First-principles data

Task: estimate the r2SCAN result for Ca5Au4Al (space group P4/mmm, tetragonal).
Answer: density 7.033 g/cm³, mean nearest-neighbor separation 3.129 Å, unit-cell edge length a 3.641 Å, unit-cell parameter c 18.08 Å and Al-site bond length averaged over the 14 nearest neighbours 3.402 Å